Computed values

O<sub>6</sub>RbRh<sub>3</sub> [No. 12], in the unit cell of RbCo<sub>3</sub>O<sub>6</sub> by HSE -> net spin moment 0.2 μB per atom
CdPb<sub>5</sub>Se<sub>3</sub>Te<sub>3</sub> [No. 156] by B3LYP -> calculated E<sub>gap</sub> 1.4 eV
MgPd<sub>6</sub>Ta [No. 123] by HISS -> density of states within about 0.2 eV of the Fermi energy 0.171 states/eV per atom, Voigt–Reuss–Hill shear modulus 84.53 GPa, Young's modulus (Voigt–Reuss–Hill average) 217.4 GPa, C11 263.8 GPa, C12 128.5 GPa, C13 126.2 GPa
LiO<sub>4</sub>RbW [No. 173] by GGA-PBEsol (remark: doubtful) -> directionally averaged hole effective mass (harmonic mean) 4.867 mₑ
O<sub>6</sub>SeY<sub>2</sub> [No. 121], -3% biaxial strain parallel to (110), zero out-of-plane strain by GGA-PBEsol -> calculated E<sub>gap</sub> 3.8 eV
Ga<sub>2</sub>Ir<sub>2</sub>La [No. 139] by r²SCAN -> lattice parameter a 4.305 Å, c-axis length 10.16 Å, density 11.69 g/cm³, mean nearest-neighbor separation 2.644 Å
minium (trilead tetraoxide), uniaxial strain ε = -3.6% along [110] by GW (G0W0 from r²SCAN) -> calculated smallest direct gap 2.253 eV
HfFePtSi2 [I-4m2] by PET-OMat-S (machine-learned potential) -> Voigt–Reuss–Hill shear modulus 82.94 GPa, Young's modulus (Voigt–Reuss–Hill average) 216.7 GPa, C11 257.8 GPa, C12 156.9 GPa, C13 130.4 GPa, C33 329.2 GPa